First-principles data

Task: estimate the HSE06 result for the H-Ti pair (H_{i}–Ti_{Hf}) in HfO2 in Pca21, no. 29 (minimum-energy configuration at every charge state) (remark: the supercell may bias an open shell's anisotropy; not checked against measurements).
Answer: slope of the formation energy with tensile biaxial strain in the (001) plane (charge 0) 25 meV/% and slope of the formation energy with tensile strain under uniaxial stress along [100] (charge 0) 7 meV/%